First-principles data

Cu₂TlSbS₄ (space group C222) / HSE06 / calculated E_g: 0.87 eV
Al2RhTa3O6F12 (space group P-3) / an optimally tuned hybrid with spin-orbit coupling / calculated E_g: 5.66 eV